DFT results

Q: What does DFT (r2SCAN) give for Ag4Pb2HfSnSe8 (C2) (remark: doubtful: it includes the strain energy of another functional's geometry)?
A: The ΔE$_{mix}$ vs. I$\bar{4}$ Ag$_2$PbSnSe$_4$ and I$\bar{4}$ Ag$_2$PbHfSe$_4$ is -1.399 meV per atom.